{"formula": "pristine ruthenium (0001) substrate", "case": "surface Ru atom (bonded to 9 Ru, and to N of the adsorbate; 0.1 Å above the adsorbate-free surface's top heavy atom) beside intact adsorbed SiMe3(NMe2), adsorbed at a surface density of 0.99 × 10¹⁴ per cm²", "xc": "PBEsol ΔSCF on r2SCAN+rVV10 geometries", "remark": "its lab check passed, but had no case like this", "core-level Ru 3d5/2 binding energy (from the Fermi level, calibrated to one measured line) [eV]": 279.79, "core-level Ru 3d5/2 binding-energy shift (relative to the substrate's own line) [eV]": -0.20}
{"formula": "clean RuAl(110)", "case": "surface Ru atom (bonded to 2 H, 6 Al and 4 Ru, and to B of the adsorbate; 0.3 Å above the adsorbate-free surface's top heavy atom) beside intact adsorbed B2H6, adsorbed at a surface density of 1.00 × 10¹⁴ per cm²", "xc": "PBEsol ΔSCF on r2SCAN+rVV10 geometries", "remark": "its lab check passed, but had no case like this; its calibration, in a metal, may not carry over; at best metastable, as a reacted form is lower", "core-level Ru 3d5/2 binding energy (from the Fermi level, calibrated to one measured line) [eV]": 279.14}